With HSE06 with spin-orbit coupling where it matters, at 300 K, we obtain for Ba4Ge5Si3O20 (No. 1) (carriers: electrons) a density-of-states mass of the electrons in HSE06 of 0.51 mₑ.